Calculated properties

Task: estimate the DFT-r2SCAN result for C grain-boundary diffusion in the (112̄4)[11̄00] symmetric tilt GB of HCP Ru (remark: this method missed its lab check).
Answer: energy of the substitutional C above the most stable state of C there 1.19 eV and energy of the interstitial C above the most stable state of C there 0.00 eV

Q: What does RPBE+D4 give for carbon diffusion in the Cu lattice (remark: the same calculation in r2SCAN missed its lab check)?
A: The energy of the substitutional C above the most stable state of C there is 1.38 eV and the energy of the interstitial C above the most stable state of C there is 0.00 eV.

Task: estimate the DFT-r2SCAN result for C diffusion along the coincidence interface of Rh(111) with bcc Ta(110) (matched at 6:5 surface cells, rotated by 19.5°, Ta strained by -0.4% and -2.4%) (remark: this method missed its lab check; an idealized interface; metastable, as the host can rebuild around the defect).
Answer: energy of the substitutional C above the most stable state of C there 1.94 eV

Q: What does DFT-r2SCAN give for C diffusion along the Σ9 (114)[1-10] symmetric tilt grain boundary in fcc Ir (remark: this method missed its lab check)?
A: The energy of the substitutional C above the most stable state of C there is 1.26 eV and the energy of the interstitial C above the most stable state of C there is 0.00 eV.